DFT results

Task: estimate the PBEsol result for Fe3PtNi2 (P4/mmm).
Answer: B_0 220 GPa

Task: estimate the r2SCAN+rVV10 result for Pd on the Si site (PdSi) in A15 trichromium silicide (substituted fraction x = 1/8).
Answer: D(E) averaged from about 0.4 eV below to about 0.4 eV above E_F 0.669 states/eV per atom

Q: What does PBEsol give for the (110) surface of manganese gallate (MnGa2O4) (C2/m) (film thickness 5.7 Å) (remark: not the ground state)?
A: The total magnetic moment per atom is 0.71 μ_B/atom.

Q: What does r²SCAN give for Cd on the Ag site (CdAg) in Sr2AgO2Br (R-3m) (substituted fraction x = 1/4)?
A: The cell spin magnetic moment is 1 μ_B and the largest on-site spin moment is 0.163 μ_B.

Q: What does GAM give for Sc on the Ti site (ScTi) in Ta5Ti2C7 (R-3m) (x_Sc = 25%)?
A: The D(E) averaged from about 0.4 eV below to about 0.4 eV above E_F is 0.290 states/eV per atom.

Task: estimate the r²SCAN result for Pt2Pd3Cu(110) (P4/mmm) (film thickness 7.8 Å).
Answer: surface formation energy 1.83 J/m²

Task: estimate the r2SCAN+SOC result for the (11-20) surface of LaPd2Ga (R-3m) (8.8 Å film).
Answer: surface formation energy 1.19 J/m²

Task: estimate the r²SCAN result for Si on the Bi site (SiBi) (site 2 of 3) in bismuth(III) sulfide (Bi2S3) (P-1) (substituted fraction x = 1/12).
Answer: ΔV/V (per-atom volumes) 0.084 %

Q: What does PBEsol give for a neutral Co vacancy (VCo) (13-fold site) in Ce2Fe12Co5 (R-3m) (38-atom supercell, referenced to the pure elements) (remark: doubtful)?
A: The energy of formation is 2.26 eV.

Q: What does r2SCAN+rVV10 give for the (010) surface of Mg2CdZnO4 (Cm) (8.3 Å film)?
A: The conduction band minimum below the vacuum level is 3.74 eV.

Q: What does r2SCAN+rVV10 give for VFeCoGa (F-43m)?
A: The D(E) averaged from about 0.4 eV below to about 0.4 eV above E_F is 0.642 states/eV per atom, the DOS spin polarization near E_F is 46.54 % and the largest on-site spin moment is 1.014 μ_B.

Q: What does PET-OMat-S+D3(BJ) (machine-learned potential) give for SnPtS2Se2 (C2/m) (remark: doubtful: it relaxed to a cell whose proportions differ from the given one's by over 8%)?
A: The min. optical phonon freq. at Γ (imag. as negative) is 32.71 1/cm.

Q: What does r²SCAN give for a neutral Cs vacancy (VCs) in Cs2AgIrCl6 (Fm-3m) (30-atom supercell, referenced to the pure elements) (remark: doubtful: it includes the strain energy of another functional's geometry)?
A: The energy of formation is 4.87 eV.

Task: estimate the r²SCAN result for a (0001) thin film of Ga2PAs (film thickness ~13 Å).
Answer: WF 4.27 eV

Q: What does HSE12 give for thortveitite-type manganese pyroarsenate(110) (film thickness 15.7 Å) (remark: not the ground state)?
A: The conduction band minimum below the vacuum level is 3.56 eV.

Q: What does r2SCAN+D3(BJ) give for Ru5Rh(10-10) (R32) (film thickness 6.7 Å)?
A: The WF is 4.48 eV.

Q: What does r2SCAN+rVV10 give for MgSc2Co (P4/mmm) (remark: doubtful: the average over energy may be far from the value at the Fermi level itself, and can even change the other way)?
A: The D(E) averaged from about 0.4 eV below to about 0.4 eV above E_F is 0.449 states/eV per atom and the DOS spin polarization near E_F is 35.13 %.

Q: What does PBEsol give for CuAl8 (I4/mmm)?
A: The volume per atom is 15.5 Å³ per atom.

Task: estimate the PBEsol result for CsAgTeS3 (P21/c).
Answer: volume per atom 28.3 Å³ per atom

Task: estimate the r²SCAN result for Cs3GaF6(11-20) (R-3) (film thickness 6.7 Å).
Answer: calculated E_g 5.92 eV

Task: estimate the r²SCAN result for W on the Pd site (WPd) in TaPd2 (Immm) (substituted fraction x = 1/18).
Answer: length of lattice vector a 2.868 Å, unit cell dimension b 3.844 Å, unit-cell edge length c 8.506 Å, average of the 12 shortest interatomic distances from the doping site 2.806 Å and ΔV/V (per-atom volumes) 0.605 %

Task: estimate the r²SCAN result for the (10-10) surface of Pd2Ag7 (P-31m) (8.5 Å film).
Answer: calculated E_g 0.00 eV

Task: estimate the r2SCAN+rVV10 result for rutile vanadium dioxide (P42/mnm).
Answer: D(E) averaged from about 0.4 eV below to about 0.4 eV above E_F 0.458 states/eV per atom, DOS spin polarization near E_F 99.52 % and largest on-site spin moment 0.954 μ_B

Q: What does HSE06 give for La2AuGe(110) (Fm-3m) (film thickness 7.9 Å)?
A: The WF is 3.12 eV.